Simulation summary

formula, symmetry, functional, remark, result
AcVO4, I41/a, DFT (r2SCAN), -, total magnetic moment per atom 0.00 μB/atom
Pd13Ga2, P-1, DFT (r2SCAN), -, mass per unit volume 11.37 g/cm3; E_hull (compound itself excluded from the hull) 24 meV per atom; cohesive energy 4.18 eV per atom; N(EF) 1.13 per eV per atom
CuCd2GaSe4, "I-42m, #121", AFQMC on cohesion (against r2SCAN), -, AFQMC correction to the cohesive energy 0.05 eV per atom
Hf3V2Ga6, Pmmn, DFT (r2SCAN), -, volume 16.7 Å³ per atom
wolframite-type manganese tungsten oxide (010), -, DFT (r2SCAN), -, ionization potential (IP) 5.50 eV
ZrNi3P2, "C2/m, #12", DFT (r2SCAN), -, E_form -0.92 eV per atom
CsCa(NO2)3, R3, DFT (r2SCAN), -, bulk modulus 29 GPa
CS2O3F2 (10-12), "P3121, #152", r2SCAN+D4, -, γ_surf 0.17 J m-2
Ca2MnF6, P42/mnm, r2SCAN+U, -, volume 14.9 Å³ per atom
Rb2Sb4S7 (012), "P-1, #2", r2SCAN+rVV10, perhaps lowered by a distortion, γ_surf 0.27 J m-2
BaHf(BO3)2, "R-3c, #167", DFT (r2SCAN), -, rigidity modulus 38 GPa; Young's modulus of elasticity 101 GPa
Au3AsTe4, "Pmn21, #31", hybrid DFT (HSE06), -, computed bandgap 0.00 eV